DFT results

At the SevenNet-l3i5 (machine-learned potential) level, FeYAsS [P4/nmm, tetragonal] (remark: doubtful: it relaxed to a cell whose proportions differ from the given one's by over 8%) shows a lowest optical phonon at the zone centre (negative if imaginary) of -74.12 cm⁻¹.
According to DFT (PBEsol), silver cobalt oxide (AgCoO2) [R-3m, rhombohedral] has a lowest optical phonon at the zone centre (negative if imaginary) of 89.66 cm⁻¹.
According to DFT (PBE), In3ScO6 [R3, rhombohedral] (cell parameters taken from In3GaO6) has a lowest optical phonon at the zone centre (negative if imaginary) of 133.1 cm⁻¹, a mean electronic relative permittivity of 4.728, a long-wavelength refractive index (mean over directions) of 2.175 and a birefringence (extraordinary less ordinary index) of -0.071.
At the DFT (PBE) level, hcp manganese [P63/mmc, hexagonal] (remark: doubtful) shows a lowest optical phonon at the zone centre (negative if imaginary) of 108.2 cm⁻¹.
According to DFT (PBE), a 2D form of niobium diselenide (NbSe2) (in-plane uniaxial ε = +1.5%, ⊥ shortest lattice translation) has a lowest optical phonon at the zone centre (negative if imaginary) of 123.0 cm⁻¹.
At the DFT (PBE) level, HgIn2As2Br2 [C2] shows a lowest optical phonon at the zone centre (negative if imaginary) of 33.49 cm⁻¹.
At the DFT (PBE) level, magnesium sulfide (MgS) [P3m1, trigonal] (biaxial ε∥ = +1%, (0001) plane) shows a lowest optical phonon at the zone centre (negative if imaginary) of 36.59 cm⁻¹, a mean electronic relative permittivity of 4.040, a long-wavelength refractive index (mean over directions) of 2.010 and a birefringence (extraordinary less ordinary index) of 0.002. In the lab, unstrained MgS (halite structure, Fm-3m) shows a refractive index of 2.27 (at 589 nm). In the lab, unstrained MgS (rock-salt, Fm-3m) shows an electronic permittivity of 5.11.
According to DFT (PBEsol), Al4Sb3P [P-43m] (-2% biaxial strain in the (001) plane) has a lowest optical phonon at the zone centre (negative if imaginary) of 61.53 cm⁻¹.